With AM05, we obtain for CaTeO₄ (P2/c) a mean electron effective mass of 0.51 m_e.
Calculations on SrAg₂S₂ (I4/mmm) (cell parameters taken from BaAg₂S₂) with PBE0 yield a computed band gap of 1.96 eV.
With LDA, we obtain for B2 MgSc a computed band gap of 0.00 eV.
Calculations on CdTl4Sb4Te (R3m) with HSE yield a volume of 36.8 Å³/atom.
With WC, we obtain for BaCa (Cmmm) a density of states within about 0.2 eV of the Fermi level of 1.072 states/eV per atom, a mean Fermi velocity of 3.316 10⁵ m/s and a Drude plasma energy (mean over directions) of 2.982 eV.
Calculations on LaYCN₂O₂ (P3m1) (at a pressure of 15 GPa) with G0W0+BSE (remark: doubtful) yield a binding energy of the lowest direct exciton of 0.743 eV and a refractive index at 589 nm with excitons of 2.138.
With GGA-PBEsol, we obtain for BeLiAgGeS₄ (I-4) a formation energy of -0.68 eV/atom.
Calculations on Ti₃NbAl₂C₂ (P3m1) with HSE yield a density of states within about 0.2 eV of the Fermi level of 0.229 states/eV per atom.
Calculations on Ag2SiSe3 (Cmc21) with rMS-RPBEl yield a formation energy of -0.18 eV/atom.
With HSE06+D3, we obtain for YAlSe₃ (R3m) (cell parameters taken from BiAlSe₃) a computed smallest direct gap of 2.821 eV.
Calculations on Mg3BN3 (P4/mmm) (-2% biaxial strain in the (001) plane) with r²SCAN yield a strain normal to the (001) plane of 0.757 %.
With r²SCAN, we obtain for Si2CGe (P63mc) (-2.25% biaxial strain in the (0001) plane, other dimensions held) a density of states within about 0.2 eV of the Fermi level of 0.177 states/eV per atom, an energy relative to the unstrained cell of 12.68 meV/atom and a mean in-plane stress, positive in tension of -6.308 GPa.
Calculations on orthorhombic RuB₂ with PBEsol+DMFT yield a largest lasting moment of a d shell in the paramagnet of 0.000 μB, a largest instantaneous moment of a d shell of 1.504 μB and a mass enhancement of the quasiparticles of 1.071.
With AM05, we obtain for WNi₃ (P6₃/mmc) a formation energy of -0.06 eV/atom.
Calculations on Ba₂MgTe₂Cl₂ (I4/mmm) with r²SCAN yield a mean electron effective mass of 0.46 m_e.
Calculations on NiCu₃Ag₂ (P-3m1) with HSE yield a formation energy of 0.16 eV/atom.